- cubic TiSrO3 (Pm-3m), Y at the Ti position (Y_Ti): DD-RSH-CAM (remark: a lower state may be missing; this method missed its lab check on levels) zero-phonon line (ZPL) for electron capture at q = 0 3.34 eV, Franck-Condon shift d_FC for capture of an electron by a center of charge 0 1.38 eV, ⟨ħω⟩ (e⁻ capture, initial q = 0) 61 meV, lower limit on the Huang–Rhys factor for electron capture by a center of charge 0 22.6, classical barrier for nonradiative electron capture in the 0 charge state 0.69 eV, peak emission energy E_em for electron capture at charge 0 (if radiative) 1.96 eV
- anatase TiO2 (I41/amd), Fe at the Ti position (Fe_Ti): DD-RSH-CAM (remark: a charge may not be stable; this method missed its lab check on levels) zero-phonon line (ZPL) for electron capture at q = 0 3.12 eV, Franck-Condon shift d_FC for capture of an electron by a center of charge 0 1.48 eV, ⟨ħω⟩ (e⁻ capture, initial q = 0) 61 meV, lower limit on the Huang–Rhys factor for electron capture by a center of charge 0 24.4, classical barrier for nonradiative electron capture in the 0 charge state 0.46 eV, peak emission energy E_em for electron capture at charge 0 (if radiative) 1.64 eV